Relaxed structures from a DFT study of randomly placed Si atoms on Zr sites in Zr2Si (I4/mcm); 6.2 per 100 lattice sites, or 9% of the Zr sites

They can include metastable forms, forms that only their symmetry keeps from distorting, and reference structures, such as a clean host or a free molecule. Many lattices were held, and may come from another functional. Learned potentials proposed many of the starting structures, and made any amorphous part.

A periodic cell (83 Si and 127 Zr atoms), relaxed in PBEsol with the lattice free:
210
Lattice="-13.118 -6.6272 5.1663 -6.4731 13.0866 -5.1608 -3.3204 -9.8663 -12.9257" pbc="T T T"
Si -9.785 3.244 -16.783
Zr -8.788 -1.067 -15.51
Zr -10.853 1.02 -15.433
Si -9.788 -3.267 -14.185
Si -13.064 -0.066 -14.166
Si -9.719 3.274 -14.218
Zr -8.808 -5.553 -12.972
Zr -12.076 -4.385 -13.009
Zr -4.332 -7.613 -12.926
Zr -15.411 -5.631 -12.941
Zr -18.554 -4.459 -12.907
Zr -5.532 -4.358 -12.942
Zr -20.637 -2.374 -12.94
Zr -7.596 -2.296 -12.897
Zr -17.36 -1.167 -12.933
Zr -10.853 -1.081 -12.881
Zr -15.334 0.948 -12.901
Zr -8.798 1.013 -12.887
Si -11.92 2.431 -12.926
Zr -10.78 5.472 -12.873
Si -14.104 -2.489 -12.831
Si -19.713 -6.702 -11.685
Si -13.139 -6.603 -11.664
Si -9.807 -9.843 -11.614
Si -6.572 -6.596 -11.63
Si -16.349 -3.416 -11.635
Si -9.854 -3.33 -11.623
Si -13.085 -0.066 -11.613
Si -6.583 -0.064 -11.611
Si -9.74 3.264 -11.559
Zr -10.924 -12.103 -10.399
Zr -14.154 -10.956 -10.416
Zr -18.654 -8.921 -10.392
Zr -12.084 -8.859 -10.414
Zr -15.383 -7.684 -10.386
Si -17.538 -5.965 -10.436
Zr -10.896 -5.561 -10.355
Zr -14.109 -4.364 -10.362
Zr -7.599 -10.914 -10.264
Zr -5.534 -8.833 -10.275
Zr -8.806 -7.62 -10.317
Zr -4.333 -5.561 -10.325
Zr -20.661 -4.443 -10.342
Zr -7.608 -4.368 -10.324
Zr -18.569 -2.347 -10.347
Zr -5.545 -2.296 -10.325
Zr -15.258 -1.214 -10.297
Zr -21.835 -1.141 -10.336
Zr -8.837 -1.094 -10.274
Zr -17.331 0.903 -10.328
Zr -10.892 1.015 -10.324
Zr -14.072 2.197 -10.341
Zr -7.567 2.2 -10.268
Zr -12.021 4.254 -10.303
Zr -12.076 -2.258 -10.245
Zr -8.687 5.437 -10.215
Si -13.136 -13.2 -9.077
Si -16.401 -9.945 -9.097
Si -13.125 -6.633 -9.076
Si -16.409 -3.462 -9.092
Si -9.862 -9.865 -9.038
Si -19.73 -6.711 -9.026
Si -6.571 -6.591 -9.005
Si -9.832 -3.36 -9.03
Si -19.586 -0.124 -9.036
Si -6.571 -0.066 -9.011
Si -13.099 -0.005 -9.034
Si -16.297 3.183 -8.998
Si -9.828 3.208 -9.006
Si -6.447 6.569 -9.028
Zr -15.375 -12.172 -7.78
Zr -12.089 -10.948 -7.776
Zr -14.172 -8.883 -7.79
Zr -17.454 -7.696 -7.829
Zr -10.877 -7.624 -7.75
Zr -15.397 -5.645 -7.811
Zr -18.606 -4.471 -7.794
Zr -12.119 -4.372 -7.758
Si -14.361 -2.67 -7.764
Si -10.905 -0.761 -7.816
Zr -7.591 -8.861 -7.725
Zr -2.242 -5.562 -7.729
Zr -8.791 -5.544 -7.678
Zr -5.544 -4.38 -7.67
Zr -20.636 -2.373 -7.719
Zr -7.582 -2.327 -7.68
Zr -17.335 -1.18 -7.735
Zr -4.336 -1.089 -7.738
Zr -15.285 0.925 -7.703
Zr -8.816 0.947 -7.749
Zr -18.562 2.115 -7.745
Zr -12.055 2.205 -7.676
Zr -5.531 2.209 -7.748
Si -7.232 4.398 -7.729
Zr -8.732 7.512 -7.708
Zr -10.851 5.389 -7.592
Zr -14.105 4.297 -7.502
Si -13.121 -13.198 -6.482
Si -16.423 -9.933 -6.48
Si -9.856 -9.884 -6.454
Si -13.14 -6.629 -6.479
Si -9.862 -3.325 -6.471
Si -6.56 -0.03 -6.452
Si -9.737 3.187 -6.456
Si -6.556 -6.638 -6.433
Si -16.433 -3.441 -6.414
Si -3.297 -3.321 -6.434
Si -19.578 -0.125 -6.435
Si -13.094 -0.041 -6.427
Si -16.359 3.131 -6.424
Si -13.006 6.61 -6.44
Si -6.455 6.577 -6.433
Si -9.777 9.788 -6.45
Zr -12.066 -2.275 -5.27
Zr -14.161 -10.957 -5.176
Zr -12.087 -8.875 -5.162
Zr -15.376 -7.704 -5.184
Zr -17.46 -5.667 -5.181
Zr -10.887 -5.573 -5.17
Zr -14.147 -4.383 -5.184
Si -7.469 -4.296 -5.165
Zr -8.798 -1.085 -5.204
Zr -2.251 -1.06 -5.173
Zr -10.822 0.939 -5.218
Zr -4.33 1.011 -5.154
Zr -7.574 2.212 -5.159
Si -11.943 3.713 -5.151
Zr -5.525 4.303 -5.175
Si -15.221 5.928 -5.248
Zr -8.794 -7.666 -5.115
Zr -4.302 -5.598 -5.112
Zr -18.598 -2.349 -5.102
Zr -5.553 -2.285 -5.148
Zr -15.219 -1.198 -5.078
Zr -17.322 0.907 -5.106
Zr -20.655 2.11 -5.15
Zr -8.665 5.41 -5.132
Zr -10.779 7.557 -5.134
Zr -7.544 8.782 -5.144
Zr -14.155 2.055 -5.032
Si -16.422 -9.959 -3.866
Si -13.115 -6.65 -3.878
Si -16.427 -3.457 -3.895
Si -9.886 -3.295 -3.885
Si -3.292 -3.306 -3.865
Si -12.99 -0.116 -3.871
Si -6.571 -0.025 -3.874
Si -16.389 3.238 -3.924
Si -9.76 3.161 -3.861
Si -3.253 3.283 -3.909
Si -13.016 6.599 -3.899
Si -6.448 6.61 -3.9
Si -6.55 -6.654 -3.804
Si -9.76 9.8 -3.818
Zr -14.115 4.312 -2.835
Zr -10.885 5.405 -2.694
Zr -15.29 7.518 -2.657
Zr -14.172 -8.893 -2.591
Zr -15.382 -5.645 -2.603
Zr -8.776 -5.519 -2.61
Zr -12.089 -4.39 -2.633
Zr -5.567 -4.303 -2.627
Si -14.244 -2.678 -2.631
Zr -7.65 -2.25 -2.574
Zr -1.063 -2.234 -2.577
Zr -17.349 -1.131 -2.593
Zr -10.809 -1.079 -2.557
Zr -4.32 -1.054 -2.581
Zr -2.247 1.031 -2.592
Si -15.711 1.113 -2.595
Zr -18.591 2.165 -2.575
Zr -12.034 2.176 -2.639
Zr -5.523 2.263 -2.61
Zr -17.354 5.447 -2.646
Zr -4.254 5.529 -2.619
Zr -10.842 -7.658 -2.515
Zr -8.805 0.931 -2.538
Si -7.247 4.453 -2.55
Zr -8.758 7.524 -2.525
Zr -11.968 8.737 -2.505
Si -13.098 6.433 -1.374
Si -13.122 -6.634 -1.316
Si -16.453 -3.422 -1.291
Si -9.874 -3.341 -1.327
Si -13.007 -0.027 -1.317
Si -6.507 0.015 -1.313
Si -9.86 3.22 -1.289
Si -16.349 3.288 -1.322
Si -3.253 3.27 -1.314
Zr -15.261 -1.141 -0.192
Zr -14.173 -4.386 -0.08
Zr -12.143 -2.322 -0.088
Zr -17.318 0.959 -0.081
Zr -14.156 2.144 -0.09
Zr -7.553 2.276 -0.065
Zr -12.162 -8.891 -0.014
Zr -10.904 -5.532 -0.039
Zr -7.604 -4.282 -0.011
Zr -5.511 -2.245 0.02
Zr -2.245 -1.042 0.027
Si -8.745 -0.914 0.02
Zr -10.815 0.982 0
Zr -4.296 1.032 0.001
Zr -18.588 4.243 0.001
Si -13.088 -0.067 1.24
Si -13.141 -6.604 1.261
Si -9.877 -3.32 1.255
Zr -14.14 -2.298 2.531
Zr -12.079 -4.377 2.559
Si -13.117 -6.617 3.859

A periodic cell (83 Si and 127 Zr atoms), relaxed in PBEsol with the lattice free:
210
Lattice="-3.2481 -3.2625 -12.9777 -3.2222 -16.3488 2.5981 -16.3302 3.3147 2.6049" pbc="T T T"
Si -6.511 -6.519 -11.702
Si -9.708 -3.257 -11.686
Si -3.254 -3.235 -11.698
Zr -10.882 -5.437 -10.5
Zr -7.495 -17.353 -10.435
Zr -8.685 -14.079 -10.381
Zr -10.785 -12.002 -10.386
Si -7.459 -10.716 -10.359
Zr -5.481 -8.762 -10.423
Zr -12.042 -8.746 -10.442
Zr -8.786 -7.514 -10.433
Zr -4.275 -5.482 -10.406
Zr -7.549 -4.284 -10.393
Zr -13.993 -4.226 -10.434
Zr -5.484 -2.208 -10.377
Zr -15.324 -0.956 -10.386
Si -12.029 -2.207 -10.099
Si -9.721 -16.326 -9.085
Si -6.44 -13.089 -9.081
Si -9.83 -9.744 -9.086
Si -19.55 -6.469 -9.085
Si -13.064 -6.522 -9.109
Si -6.511 -6.524 -9.117
Si -9.768 -3.285 -9.079
Si -16.288 -3.221 -9.105
Si -3.245 -3.224 -9.054
Si -12.994 -13.052 -9.043
Si -16.266 -9.796 -9.031
Zr -20.625 -15.212 -7.861
Zr -5.466 -10.788 -7.868
Zr -7.545 -8.761 -7.864
Zr -11.962 -17.39 -7.786
Zr -5.47 -17.344 -7.77
Zr -14.019 -15.311 -7.759
Zr -21.769 -11.986 -7.816
Zr -8.667 -11.966 -7.832
Zr -20.546 -8.709 -7.776
Zr -17.32 -7.527 -7.77
Zr -10.823 -7.524 -7.797
Zr -4.267 -7.533 -7.804
Zr -15.263 -5.458 -7.787
Zr -8.758 -5.508 -7.792
Zr -12.017 -4.272 -7.844
Zr -5.483 -4.285 -7.779
Zr -18.536 -4.225 -7.796
Zr -14.062 -2.186 -7.824
Zr -7.569 -2.245 -7.781
Zr -10.839 -1.035 -7.789
Zr -17.33 -0.944 -7.79
Zr -7.533 -15.245 -7.703
Zr -10.719 -14.082 -7.746
Si -17.384 -13.729 -7.738
Zr -15.214 -11.994 -7.67
Zr -18.518 -10.779 -7.745
Zr -12 -10.813 -7.733
Zr -14.056 -8.753 -7.715
Si -9.757 -16.352 -6.47
Si -16.292 -16.293 -6.501
Si -12.962 -13.095 -6.485
Si -19.614 -12.987 -6.452
Si -6.41 -12.977 -6.521
Si -9.755 -9.754 -6.489
Si -16.305 -9.742 -6.461
Si -13.022 -6.495 -6.456
Si -6.508 -6.534 -6.499
Si -19.547 -6.448 -6.489
Si -9.804 -3.282 -6.484
Si -3.255 -3.257 -6.453
Si -16.29 -3.198 -6.472
Si -13.068 0.041 -6.488
Si -8.618 -13.712 -5.453
Zr -12.009 -15.323 -5.193
Zr -18.496 -15.217 -5.229
Zr -15.25 -14.09 -5.229
Zr -17.333 -12.01 -5.191
Zr -10.737 -12.039 -5.197
Zr -4.227 -11.991 -5.192
Si -13.874 -10.768 -5.194
Zr -7.502 -10.795 -5.208
Zr -5.438 -8.765 -5.199
Zr -11.987 -8.745 -5.169
Zr -8.709 -7.568 -5.165
Zr -14.062 -4.277 -5.161
Zr -7.575 -4.319 -5.153
Zr -18.526 -2.156 -5.157
Zr -12.024 -2.221 -5.188
Zr -5.532 -2.242 -5.178
Zr -8.785 -1.046 -5.175
Zr -7.532 -17.339 -5.105
Zr -5.491 -15.255 -5.141
Zr -20.561 -10.763 -5.146
Zr -18.484 -8.679 -5.117
Zr -15.285 -7.519 -5.122
Zr -10.778 -5.487 -5.11
Zr -4.273 -5.481 -5.138
Zr -17.33 -5.446 -5.129
Zr -15.275 -0.963 -5.123
Zr -17.338 1.107 -5.105
Si -9.824 -16.386 -3.892
Si -12.987 -13.114 -3.894
Si -19.573 -13.013 -3.851
Si -6.396 -12.994 -3.883
Si -16.289 -9.793 -3.888
Si -9.761 -9.773 -3.885
Si -3.242 -9.762 -3.865
Si -6.448 -6.583 -3.907
Si -13.014 -6.533 -3.868
Si -19.588 -6.435 -3.91
Si -16.3 -3.213 -3.855
Si -9.826 -3.244 -3.871
Si -3.289 -3.236 -3.897
Si -13.003 0.012 -3.888
Si -8.589 -5.709 -2.85
Zr -8.69 -12.044 -2.681
Zr -11.989 -10.862 -2.651
Zr -14.036 -8.82 -2.654
Zr -1.034 -2.222 -2.66
Si -15.318 0.861 -2.654
Zr -5.532 -17.32 -2.595
Zr -14.038 -15.303 -2.586
Zr -10.732 -14.133 -2.624
Zr -15.235 -12.019 -2.634
Zr -18.514 -10.791 -2.559
Zr -5.43 -10.801 -2.572
Zr -7.514 -8.783 -2.579
Zr -4.251 -7.54 -2.567
Si -17.297 -7.421 -2.575
Si -2.192 -5.686 -2.623
Zr -15.263 -5.493 -2.598
Zr -5.555 -4.296 -2.59
Zr -14.039 -2.215 -2.569
Zr -4.332 -1.038 -2.624
Zr -17.341 -14.075 -2.515
Zr -4.197 -14.063 -2.542
Zr -10.748 -7.496 -2.536
Zr -12.001 -4.34 -2.497
Zr -18.543 -4.201 -2.534
Zr -7.614 -2.228 -2.546
Zr -17.368 -1.004 -2.501
Zr -10.824 -1.025 -2.548
Si -7.669 -15.605 -2.424
Si -12.988 -13.092 -1.296
Si -19.586 -12.981 -1.272
Si -6.461 -13.019 -1.298
Si -16.246 -9.832 -1.271
Si -9.761 -9.823 -1.312
Si -3.202 -9.789 -1.294
Si -13.083 -6.602 -1.33
Si -6.473 -6.579 -1.273
Si -16.249 -3.265 -1.307
Si -9.828 -3.227 -1.262
Si -3.301 -3.229 -1.315
Si -12.987 0.038 -1.25
Si -6.514 0.022 -1.31
Si -9.835 -16.391 -1.249
Si -8.898 -1.053 -0.251
Zr -8.687 -14.125 -0.076
Zr -15.263 -7.57 -0.053
Zr -7.644 -4.348 -0.115
Zr -1.055 -4.33 -0.092
Zr -5.508 -15.307 -0.044
Zr -15.249 -14.07 0.026
Zr -10.776 -12.06 0.018
Zr -4.236 -12.018 0.006
Zr -14.037 -10.854 0.019
Zr -7.508 -10.812 0.009
Zr -12.006 -8.799 0.011
Zr -18.458 -8.711 0.004
Zr -2.193 -7.558 -0.017
Zr -8.804 -7.501 -0.041
Zr -17.302 -5.498 -0.036
Zr -4.283 -5.492 -0.017
Zr -14.067 -4.327 0.012
Zr -12.042 -2.202 0.025
Zr -5.529 -2.225 -0.011
Zr -15.272 -0.978 -0.046
Zr -2.263 -1.021 -0.025
Zr -11.985 -15.318 0.076
Zr -17.352 -11.963 0.093
Zr -5.411 -8.734 0.069
Zr -10.744 1.024 0.08
Si -10.993 -5.745 0.268
Si -6.489 -13.052 1.288
Si -19.611 -13.047 1.277
Si -16.229 -9.751 1.302
Si -9.758 -9.798 1.302
Si -3.173 -9.815 1.277
Si -6.57 -6.493 1.251
Si -16.265 -3.262 1.295
Si -9.848 -3.294 1.279
Si -13.046 0.052 1.291
Si -13.019 -13.068 1.355
Si -13.112 -6.617 1.352
Zr -17.359 -14.079 2.539
Zr -7.528 -15.299 2.585
Zr -8.728 -12.051 2.604
Si -18.842 -10.871 2.589
Zr -10.82 -7.588 2.611
Zr -17.282 -7.493 2.578
Zr -15.251 -5.467 2.619
Zr -12.031 -4.331 2.59
Zr -14.069 -2.198 2.584
Zr -15.297 1.087 2.57
Zr -10.829 -14.159 2.689
Zr -15.234 -11.977 2.67
Zr -12.005 -10.834 2.674
Zr -14.062 -8.796 2.701
Si -19.613 -13.064 3.884
Si -13.039 -13.038 3.939
Si -16.323 -9.734 3.89

A periodic cell (83 Si and 127 Zr atoms), relaxed in PBEsol with the lattice free:
210
Lattice="-13.091 6.5544 -0.0059 3.2675 9.8095 12.9823 3.2451 9.788 -12.9604" pbc="T T T"
Si 3.224 9.769 -11.693
Zr 1.01 10.818 -10.372
Zr -4.338 14.105 -10.358
Zr -7.62 15.308 -10.361
Zr -2.261 12.032 -10.349
Si 0 13.074 -9.078
Si -9.838 16.347 -9.058
Si -3.297 16.347 -9.07
Si -3.299 9.792 -9.048
Si -6.589 13.086 -9.033
Zr 2.234 12.024 -7.752
Zr -2.254 14.105 -7.767
Zr 1.056 15.311 -7.781
Zr 1.008 8.767 -7.724
Zr -7.629 10.849 -7.707
Zr -1.051 10.82 -7.75
Zr -4.339 12.052 -7.741
Zr -8.819 14.113 -7.695
Zr -5.553 15.327 -7.732
Zr -7.616 17.354 -7.728
Si -3.305 9.794 -6.46
Si 0.003 13.078 -6.476
Si -3.296 16.362 -6.477
Si -6.598 19.55 -6.453
Si 0.009 6.6 -6.389
Si 3.222 9.774 -6.39
Si -6.601 13.096 -6.396
Zr 1.007 4.299 -5.174
Zr -4.322 7.558 -5.156
Zr -2.235 12.023 -5.168
Zr -4.295 14.121 -5.165
Zr 2.268 14.094 -5.189
Zr -1.022 15.349 -5.193
Zr 1.092 17.425 -5.195
Zr -2.265 18.597 -5.197
Zr -7.552 21.835 -5.247
Zr -7.632 8.793 -5.101
Zr -5.548 10.842 -5.125
Zr 0.944 10.834 -5.113
Zr -5.543 17.368 -5.116
Zr 2.188 7.555 -5.033
Zr -1.124 8.745 -5.042
Zr -8.774 18.488 -5.046
Zr -8.777 12.022 -4.932
Zr -7.71 15.287 -4.884
Si -9.911 9.768 -3.862
Si -3.33 9.799 -3.902
Si 0.038 13.161 -3.921
Si 3.323 16.294 -3.912
Si -3.252 16.362 -3.876
Si -6.526 19.671 -3.908
Si -0.028 6.493 -3.841
Si 3.068 9.803 -3.788
Si -6.466 13.092 -3.846
Si -2.392 7.355 -2.828
Si -0.968 11.146 -2.781
Zr -4.326 5.471 -2.608
Zr -8.841 7.493 -2.601
Zr -12.116 8.79 -2.571
Zr -5.477 8.764 -2.59
Si -7.192 10.87 -2.602
Zr -4.233 12.015 -2.593
Zr 2.195 12.048 -2.553
Zr -2.209 14.124 -2.587
Zr 4.31 14.088 -2.57
Si -9.377 14.177 -2.564
Zr -5.465 15.319 -2.581
Zr 1.058 15.329 -2.586
Zr 5.524 17.337 -2.602
Zr -1.013 17.395 -2.596
Si -7.208 17.493 -2.59
Zr -4.304 18.616 -2.596
Si 2.168 18.729 -2.583
Zr -2.258 20.656 -2.593
Zr -5.523 21.847 -2.597
Zr -1.057 4.283 -2.541
Zr -11.005 11.979 -2.485
Zr 0.703 8.845 -2.443
Si -9.802 9.743 -1.361
Si -3.288 3.245 -1.306
Si -6.545 6.533 -1.319
Si -3.295 9.787 -1.321
Si 3.071 9.817 -1.283
Si -6.455 13.087 -1.331
Si 3.286 16.277 -1.261
Si -3.256 16.366 -1.296
Si -0.063 19.633 -1.258
Si -6.529 19.669 -1.267
Si -3.283 22.837 -1.265
Si -0.043 6.478 -1.214
Si 0.046 13.156 -1.237
Zr -7.705 15.271 -0.274
Zr -8.75 12.01 -0.234
Zr -8.793 5.499 -0.051
Zr -10.873 7.529 -0.069
Zr -7.587 8.788 -0.08
Zr -2.151 11.936 -0.099
Zr -5.553 17.386 -0.053
Zr -8.774 18.502 -0.062
Zr -1.055 2.236 -0.013
Si 1.159 3.899 0.014
Zr -5.507 4.312 -0.003
Zr -2.288 5.525 -0.033
Zr 2.19 7.541 -0.02
Zr -4.285 7.585 -0.043
Zr -5.53 10.847 -0.047
Zr -4.273 14.106 -0.015
Zr -1.034 15.335 0.028
Zr 1.059 17.381 -0.006
Zr 4.254 18.537 -0.03
Zr -2.25 18.585 0.022
Zr -4.327 20.647 0.035
Zr 2.198 20.608 -0.027
Zr -1.062 21.843 0.042
Zr -7.593 21.851 0.032
Zr -5.514 23.944 -0.042
Zr 0.938 10.827 0.054
Zr 2.248 14.073 0.096
Si -0.92 8.863 0.478
Si -6.607 13.104 1.214
Si -9.835 16.277 1.244
Si -3.278 3.262 1.279
Si 0.004 6.533 1.298
Si -6.549 6.558 1.264
Si -9.76 9.761 1.252
Si -3.294 9.833 1.299
Si -0.037 13.086 1.317
Si 3.279 16.314 1.348
Si -3.301 16.371 1.295
Si -6.597 19.621 1.327
Si -0.02 19.606 1.331
Si -3.31 22.888 1.326
Si 2.315 12.008 2.246
Zr -1.015 4.305 2.525
Zr -12.053 8.773 2.523
Zr -10.837 11.973 2.521
Zr -4.346 12.074 2.543
Zr -5.55 15.336 2.537
Zr -4.285 5.538 2.579
Zr -8.787 7.554 2.574
Zr -2.188 7.637 2.639
Zr -5.529 8.806 2.562
Zr 1.013 8.768 2.632
Zr -1.053 10.832 2.625
Zr -7.632 10.885 2.583
Zr -8.81 14.087 2.568
Zr -2.269 14.108 2.581
Zr -7.611 17.365 2.559
Zr -1.033 17.352 2.626
Zr 5.512 17.365 2.626
Zr -4.355 18.59 2.611
Zr 2.211 18.554 2.626
Zr -2.279 20.647 2.641
Zr -5.546 21.857 2.636
Zr 4.202 14.038 2.685
Zr 1.075 15.254 2.706
Si 0.057 6.486 3.848
Si -6.544 13.128 3.838
Si -9.844 9.758 3.853
Si -3.327 9.86 3.857
Si -0.111 13.074 3.907
Si -9.807 16.306 3.887
Si -3.314 16.36 3.897
Si 3.31 16.38 3.922
Si -6.598 19.618 3.924
Zr 1.028 10.855 5.074
Si -8.792 12.211 5.115
Zr -8.888 18.619 5.141
Zr 1.029 4.264 5.167
Zr 2.278 7.528 5.161
Zr -4.289 7.602 5.176
Zr -7.591 8.792 5.176
Zr -5.533 10.878 5.159
Zr -2.307 12.082 5.176
Zr -4.35 14.134 5.174
Zr -7.594 15.331 5.178
Zr -1.089 15.312 5.215
Zr -5.559 17.391 5.217
Zr 1.023 17.357 5.236
Zr -2.293 18.596 5.228
Si -0.858 8.822 5.26
Zr -7.58 21.88 5.277
Si 2.446 14.253 5.456
Si 3.238 9.809 6.444
Si 0.062 6.502 6.473
Si -3.306 9.847 6.481
Si -0.046 13.044 6.468
Si -6.524 13.139 6.493
Si -3.329 16.367 6.529
Si -6.605 19.606 6.535
Zr 1.007 8.765 7.731
Zr -7.602 10.897 7.697
Zr 2.18 12.05 7.707
Zr -1.054 10.805 7.754
Zr -4.329 12.07 7.76
Zr -8.762 14.15 7.777
Zr -2.249 14.118 7.78
Zr 1.033 15.277 7.796
Zr -7.656 17.368 7.819
Zr -5.559 15.334 7.852
Si 3.185 9.835 9.043
Si -3.308 9.855 9.038
Si -0.013 13.048 9.079
Si -6.542 13.062 9.056
Si -3.289 16.347 9.104
Si -7.589 15.384 10.348
Zr 0.985 10.806 10.359
Zr -2.26 12.048 10.372
Zr -4.305 14.098 10.382
Si 3.198 9.817 11.677
